Calculated properties

Y2MnFeCl2 [P3m1, no. 156] / r²SCAN+rVV10 / average volume per atom 22.4 A^3/atom
Y6PdAl2 [P4_2/mnm, no. 136] / r2SCAN meta-GGA / average volume per atom 26.6 A^3/atom
Cu5Au2Zn5 [C2/m, no. 12] / r2SCAN meta-GGA / unscreened Drude plasma energy 8.14 eV / smallest eigenvalue of the unscreened plasma frequency tensor 7.86 eV / ħω of the lowest plasmon 10.76 eV / LSPR quality factor −ε′/ε″ (λ = 633 nm) 2.9 / solar absorptance of an opaque sample 19 % / light transmittance τ_v of a 10 nm layer 43 %
AgAlS2 (silver aluminum sulfide) [R-3m, no. 166] / r2SCAN meta-GGA / elastic tensor component C11 122 GPa / elastic tensor component C12 35.8 GPa / elastic tensor component C13 37.5 GPa / elastic tensor component C33 280 GPa / elastic tensor component C44 3.9 GPa / elastic tensor component C14 5.5 GPa
C8H4O8Pb2 [P-1] / r²SCAN+rVV10 / B/G ratio 2.33 / P-wave velocity V_P 3.71 km/s / shear wave velocity 1.94 km/s / average speed of sound 2.17 km/s / Debye characteristic temperature 292 K / glass limit of κ_lat 0.86 W/m·K
ZnInAlS4 [I-4, no. 82] / r2SCAN meta-GGA / m*_DOS (electrons) 0.28 mₑ / N_C (300 K) 3.7e+18 cm⁻³ / energy distance from the lowest conduction band to the next 0.92 eV / effective hole mass 1.3 mₑ / hole DOS mass m_dh 5.0 mₑ / 300 K effective density of valence-band states N_V 2.8e+20 cm⁻³
YScIrPd [F-43m, no. 216] / r2SCAN meta-GGA / average volume per atom 18.9 A^3/atom
ZrPt2Cu2 [C2/m, no. 12] / r2SCAN meta-GGA / perceptual lightness L* 78 / CIE a* -2 / CIELAB b* 1 / metric chroma C*_ab 2
Li2BaIn2Sn2 [R-3m, no. 166] / r2SCAN meta-GGA / heat of formation -0.54 eV per atom
NiIr3 [C2/m, no. 12] / r2SCAN meta-GGA / partial DOS of Ni 3d states at E_F per eV and Ni atom 1.16 / partial DOS of Ir 5d states at E_F per eV and Ir atom 0.78
CaLaBiFeO6 [Pc, no. 7] / r²SCAN+U / zz component of the Ca electric-field-gradient tensor in its principal axis system -2.51 ×10²¹ V/m² / asymmetry parameter η of the Ca EFG tensor 0.50 / magnitude of the Ca quadrupole coupling constant 2.47 MHz / highest pure quadrupole resonance frequency of calcium 0.516 MHz / zz component of the La electric-field-gradient tensor in its principal axis system -13.3 ×10²¹ V/m² / asymmetry parameter η of the La EFG tensor 0.23
Y2Sc4Al3N3 [C2/c, no. 15] / r2SCAN meta-GGA / ρλ along the worst axis 152 ×10⁻¹⁶ Ω m²
NaTlNpCl6 [P-31c, no. 163] / HSE06 hybrid DFT / calculated VBM–CBM gap 2.96 eV
Ni4IrCu [C2/m, no. 12] / r2SCAN meta-GGA / average volume per atom 11.4 A^3/atom
NaCr3S5 [C2/m, no. 12] / r2SCAN meta-GGA / largest local spin moment inside an integration sphere 2.76 μ_B
LaPdAuZn [R3m] / r2SCAN meta-GGA / partial DOS of La 5d states at E_F per eV and La atom 0.78 / partial DOS of La 4f states at E_F per eV and La atom 0.11 / partial DOS of Pd 4d states at E_F per eV and Pd atom 0.12 / partial DOS of Au 5d states at E_F per eV and Au atom 0.052 / partial DOS of Zn 3d states at E_F per eV and Zn atom 0.007
Zr2Ta2Ru [I4/mmm, no. 139] / r2SCAN meta-GGA / elastic tensor component C11 253 GPa / elastic tensor component C12 108 GPa / elastic tensor component C13 123 GPa / elastic tensor component C33 248 GPa / elastic tensor component C44 61.4 GPa / elastic tensor component C66 65.7 GPa
Ti6NSe2 [C2/m, no. 12] / r2SCAN meta-GGA / ε′(633 nm) -1.3 / optical dielectric constant (imaginary part, 633 nm) 22
Ba2ThS6 [P4_2/nmc, no. 137] / r²SCAN+rVV10 / average partial charge on barium by Bader partitioning 1.52 e / average partial charge on thorium by Bader partitioning 2.33 e / average partial charge on sulfur by Bader partitioning -0.89 e
Sr3ScBi3 [C2/m, no. 12] / r²SCAN+rVV10 shifted to the HSE06 gap / n(0) 3.05 / high-frequency relative permittivity 9.28 / refractive index at 589 nm 4.22 / static electronic birefringence 0.147 / optical birefringence at 589 nm 0.524 / threshold energy for direct absorption of 1 per micrometer 1.69 eV
Ba2SrPoO6 [R-3, no. 148] / r2SCAN meta-GGA / magnitude of the Sr quadrupole coupling constant 20.8 MHz / highest pure quadrupole resonance frequency of strontium 3.47 MHz / zz component of the Po electric-field-gradient tensor in its principal axis system 0.089 ×10²¹ V/m² / asymmetry parameter η of the Po EFG tensor 0.00 / zz component of the O electric-field-gradient tensor in its principal axis system 10.5 ×10²¹ V/m² / asymmetry parameter η of the O EFG tensor 0.13
beta-Ba3Ge4 / r²SCAN shifted to the HSE06 gap / calculated absorption edge offset above E_g 0.22 eV / threshold energy for direct absorption of 10 per micrometer 0.69 eV / absorption coefficient at 589 nm from direct transitions 44 per μm / maximum theoretical PV efficiency for a 0.5-micrometer-thick absorber (direct absorption only) 5.7 %
Y6CrSi2S14 [P1, no. 1] / r2SCAN meta-GGA / electron mass in a direction 4° away from the perpendicular to the b–c plane 2.1 mₑ / conduction-band effective mass at 9° to the b direction 3.9 mₑ / electron m* at 10° relative to the a–b plane normal 8.3 mₑ
NiCuAuZn [Pmmm, no. 47] / r2SCAN meta-GGA / zz component of the Ni electric-field-gradient tensor in its principal axis system -2.41 ×10²¹ V/m² / asymmetry parameter η of the Ni EFG tensor 0.76 / magnitude of the Ni quadrupole coupling constant 9.44 MHz / highest pure quadrupole resonance frequency of nickel 5.15 MHz / zz component of the Cu electric-field-gradient tensor in its principal axis system -2.52 ×10²¹ V/m² / asymmetry parameter η of the Cu EFG tensor 0.05
Sr2Pd3PtZn4 [P-4m2, no. 115] / r2SCAN meta-GGA / heat of formation -0.63 eV per atom
MgAg3Sn2 [Cmcm, no. 63] / r2SCAN meta-GGA / average atomic basin volume of magnesium from Bader analysis 7.2 Å^3 / average atomic basin volume of silver from Bader analysis 23.2 Å^3 / average atomic basin volume of tin from Bader analysis 25.4 Å^3
Sr3Mg7Pt4 [C2/m] / r2SCAN meta-GGA / g(E_F) 0.43 per eV per atom
Sc5Mg2Pd2Au [P4/mbm] / r2SCAN meta-GGA / closest Sc–Pd contact distance 2.67 Å / closest Sc–Au contact distance 2.89 Å / closest Mg–Pd contact distance 3.09 Å
AgPdF6 [P-1, no. 2] / r2SCAN meta-GGA / average atomic basin volume of silver from Bader analysis 14.9 Å^3 / average atomic basin volume of palladium from Bader analysis 10.4 Å^3 / average atomic basin volume of fluorine from Bader analysis 13.5 Å^3
Ag5SbS4Br2 [Amm2, no. 38] / r2SCAN meta-GGA / electron effective mass along b 0.19 mₑ / c-axis electron effective mass 0.28 mₑ / conduction-band effective mass along a 0.29 mₑ
Ca2ZnP2 [P6_3/mmc, no. 194] / r2SCAN meta-GGA / hole effective mass m_h* in the (001) plane 0.80 mₑ / m_h* (∥ c) 1.8 mₑ
Ti2Ir3Al2 [R-3m, no. 166] / r2SCAN meta-GGA / calculated VBM–CBM gap 0.00 eV